LuVIn [Fmm2]
functional: r2SCAN meta-GGA
magnetic moment per atom: 0.00 Bohr magnetons per atom

AlCo4O8Si [No. 216], under uniaxial strain of +2.4% in the [111] direction
functional: GGA-PBE
magnetic moment per atom: 0.93 Bohr magnetons per atom